Simulation summary

crystal, space group, system, functional, remark, result
orthorhombic intermetallic Fe₁₄AlSn, "Cmmm, no. 65", -1% biaxial strain in the (010) plane, CHGNet 0.3.0 (machine-learned potential), -, "strain energy E_s 1.765 meV atom⁻¹; average in-plane normal stress (+ tensile, − compressive) -2.403 GPa"
CoPtNi2Si4, Pm, -2% uniaxial strain along [100], PBEsol, doubtful, strain energy E_s 3.448 meV atom⁻¹
tetragonal SrCu₂O₂ (strontium copper oxide), "I4₁/amd, no. 141", +1.5% uniaxial strain along [110], MACE-MPA-0+D3(BJ) (machine-learned potential), -, strain energy E_s 0.559 meV atom⁻¹; uniaxial normal stress (compression negative) 0.823 GPa
monoclinic RuO₄ (ruthenium oxide), "C2/c, no. 15", +2% biaxial strain in the (001) plane, PET-OMat-S+D3(BJ) (machine-learned potential), -, "strain energy E_s 1.134 meV atom⁻¹; average in-plane normal stress (+ tensile, − compressive) 0.510 GPa"